First-principles data

According to r2SCAN, AlF<sub>3</sub> [P-1] has a net magnetization of 0.00 μ_B/atom.

According to r2SCAN+rVV10, CsLi<sub>3</sub>Ba<sub>4</sub>As<sub>3</sub> [P-6m2] (remark: the magnetic order is undecided) has a net magnetization of 0.05 μ_B/atom.

According to r2SCAN+rVV10, Ca<sub>2</sub>In<sub>2</sub>As<sub>2</sub>Te [P6<sub>3</sub>/mmc] has a net magnetization of 0.00 μ_B/atom.

At the r2SCAN level, Sm<sub>6</sub>Ge<sub>2</sub>RuS<sub>14</sub> [P3] (remark: 4f moments left out) shows a net magnetization of 0.00 μ_B/atom.

At the r2SCAN level, Ca<sub>2</sub>ZnAlO<sub>3</sub>(PO<sub>4</sub>) [P2<sub>1</sub>] shows a net magnetization of 0.00 μ_B/atom.

At the HSE06+D3 level, SnP2S6 [R3] shows a net magnetization of 0.00 μ_B/atom.

According to r2SCAN+rVV10, HfS<sub>2</sub> [Ibam] has a net magnetization of 0.00 μ_B/atom.

According to r2SCAN, BePo [P63mc] has a net magnetization of 0.00 μ_B/atom.